Calculated properties

* monoclinic ordered NbMo₂.₅W₂.₅ [P2/m], 1:1 superlattice: PET-OMat-S (machine-learned potential) shear modulus (Hill average) 112.9 GPa, Young's modulus (Hill average) 295.3 GPa, Poisson's ratio (Hill average) 0.308, longitudinal speed of sound in a polycrystal 5.501 km/s, transverse speed of sound in a polycrystal 2.898 km/s, elastic Debye temperature 380.4 K